{"formula": "monoclinic ZrO2", "sg": "P21/c", "case": "Re on Zr's site, in its lowest form at each charge", "xc": "DFT-r2SCAN", "remark": "the supercell may bias an open shell's anisotropy; not checked against measurements", "slope of the formation energy with tensile biaxial strain in the (001) plane (charge +1, Fermi level at the valence band top) [meV/%]": 106, "slope of the formation energy with tensile strain under uniaxial stress along [100] (charge +1, Fermi level at the valence band top) [meV/%]": 56}
{"formula": "m-HfO2", "case": "interstitial copper atom, in its lowest form at each charge", "xc": "DFT-HSE06", "remark": "the supercell may bias an open shell's anisotropy; not checked against measurements", "slope of the formation energy with tensile biaxial strain in the (001) plane (charge +2, Fermi level at the valence band top) [meV/%]": -112, "slope of the formation energy with tensile strain under uniaxial stress along [100] (charge +2, Fermi level at the valence band top) [meV/%]": -31}
{"formula": "ordered Hf0.5Zr0.5O2", "sg": "Pc", "case": "substitutional titanium on the hafnium site, an ordered alloy, in its lowest form at each charge", "xc": "DFT-r2SCAN", "remark": "the supercell may bias an open shell's anisotropy; not checked against measurements", "slope of the formation energy with tensile biaxial strain in the (001) plane (charge -1, Fermi level at the valence band top) [meV/%]": 31, "slope of the formation energy with tensile strain under uniaxial stress along [100] (charge -1, Fermi level at the valence band top) [meV/%]": 33}
{"formula": "C-type Y2O3", "case": "substitutional manganese on the yttrium site, in its lowest form at each charge", "xc": "DD-r²SCAN", "remark": "the supercell may bias an open shell's anisotropy; not checked against measurements", "slope of the formation energy with tensile biaxial strain in the (001) plane (charge 0, minimum over orientations) [meV/%]": 57, "slope of the formation energy with tensile biaxial strain in the (001) plane (charge 0, maximum over orientations) [meV/%]": 149, "slope of the formation energy with tensile strain under uniaxial stress along [110] (charge 0, minimum over orientations) [meV/%]": 10, "slope of the formation energy with tensile strain under uniaxial stress along [110] (charge 0, maximum over orientations) [meV/%]": 111}
{"formula": "MgO", "case": "substitutional palladium on the magnesium site, in its lowest form at each charge", "xc": "DD-r²SCAN", "remark": "the supercell may bias an open shell's anisotropy; not checked against measurements", "slope of the formation energy with tensile biaxial strain in the (001) plane (charge -1, Fermi level at the valence band top, minimum over orientations) [meV/%]": -210, "slope of the formation energy with tensile biaxial strain in the (001) plane (charge -1, Fermi level at the valence band top, maximum over orientations) [meV/%]": -79, "slope of the formation energy with tensile strain under uniaxial stress along [110] (charge -1, Fermi level at the valence band top, minimum over orientations) [meV/%]": -99, "slope of the formation energy with tensile strain under uniaxial stress along [110] (charge -1, Fermi level at the valence band top, maximum over orientations) [meV/%]": -37}
{"formula": "rutile GeO2", "sg": "P42/mnm", "case": "substitutional tungsten on the germanium site, in its lowest form at each charge", "xc": "DD-r²SCAN", "remark": "the supercell may bias an open shell's anisotropy; not checked against measurements", "slope of the formation energy with tensile biaxial strain in the (001) plane (charge +1, Fermi level at the valence band top) [meV/%]": -60, "slope of the formation energy with tensile strain under uniaxial stress along [100] (charge +1, Fermi level at the valence band top) [meV/%]": -16}
{"formula": "ZnGaInO4", "sg": "P2/m", "case": "substitutional nitrogen on the oxygen site adjacent to substitutional silicon on the gallium site, with its cations ordered, in its lowest form at each charge", "xc": "DFT-r2SCAN", "remark": "the supercell may bias an open shell's anisotropy; not checked against measurements", "slope of the formation energy with tensile biaxial strain in the (001) plane (charge +1, Fermi level at the valence band top) [meV/%]": 146, "slope of the formation energy with tensile strain under uniaxial stress along [100] (charge +1, Fermi level at the valence band top) [meV/%]": 30}
{"formula": "α-quartz SiO2", "case": "substitutional carbon on the oxygen site, in its lowest form at each charge", "xc": "DFT-HSE06", "remark": "the supercell may bias an open shell's anisotropy; not checked against measurements", "slope of the formation energy with tensile biaxial strain in the (001) plane (charge -1, Fermi level at the valence band top) [meV/%]": -45, "slope of the formation energy with tensile strain under uniaxial stress along [100] (charge -1, Fermi level at the valence band top, minimum over orientations) [meV/%]": -39, "slope of the formation energy with tensile strain under uniaxial stress along [100] (charge -1, Fermi level at the valence band top, maximum over orientations) [meV/%]": -9}
{"formula": "cubic CaF2", "case": "substitutional oxygen on the fluorine site, in its lowest form at each charge", "xc": "DFT-r2SCAN", "remark": "the supercell may bias an open shell's anisotropy; not checked against measurements", "slope of the formation energy with tensile biaxial strain in the (001) plane (charge 0, minimum over orientations) [meV/%]": -65, "slope of the formation energy with tensile biaxial strain in the (001) plane (charge 0, maximum over orientations) [meV/%]": 6, "slope of the formation energy with tensile strain under uniaxial stress along [110] (charge 0, minimum over orientations) [meV/%]": -17, "slope of the formation energy with tensile strain under uniaxial stress along [110] (charge 0, maximum over orientations) [meV/%]": 2}
{"formula": "bixbyite In2O3", "sg": "Ia-3", "case": "interstitial F, in its lowest form at each charge", "xc": "DFT-HSE06", "remark": "the supercell may bias an open shell's anisotropy; not checked against measurements", "slope of the formation energy with tensile biaxial strain in the (001) plane (charge 0, minimum over orientations) [meV/%]": -119, "slope of the formation energy with tensile biaxial strain in the (001) plane (charge 0, maximum over orientations) [meV/%]": -61, "slope of the formation energy with tensile strain under uniaxial stress along [110] (charge 0, minimum over orientations) [meV/%]": -77, "slope of the formation energy with tensile strain under uniaxial stress along [110] (charge 0, maximum over orientations) [meV/%]": -1}
{"formula": "cassiterite (SnO2)", "case": "substitutional aluminum on the tin site adjacent to the oxygen vacancy, in its lowest form at each charge", "xc": "HSEsol", "remark": "the supercell may bias an open shell's anisotropy; not checked against measurements", "slope of the formation energy with tensile biaxial strain in the (001) plane (charge +2, Fermi level at the valence band top) [meV/%]": 93, "slope of the formation energy with tensile strain under uniaxial stress along [100] (charge +2, Fermi level at the valence band top, minimum over orientations) [meV/%]": 18, "slope of the formation energy with tensile strain under uniaxial stress along [100] (charge +2, Fermi level at the valence band top, maximum over orientations) [meV/%]": 18}
{"formula": "cubic Sc2O3", "case": "oxygen vacancy adjacent to the oxygen vacancy, in its lowest form at each charge", "xc": "DD-r²SCAN", "remark": "the supercell may bias an open shell's anisotropy; not checked against measurements", "slope of the formation energy with tensile biaxial strain in the (001) plane (charge -1, Fermi level at the valence band top, minimum over orientations) [meV/%]": -35, "slope of the formation energy with tensile biaxial strain in the (001) plane (charge -1, Fermi level at the valence band top, maximum over orientations) [meV/%]": 0, "slope of the formation energy with tensile strain under uniaxial stress along [110] (charge -1, Fermi level at the valence band top, minimum over orientations) [meV/%]": -37, "slope of the formation energy with tensile strain under uniaxial stress along [110] (charge -1, Fermi level at the valence band top, maximum over orientations) [meV/%]": 18}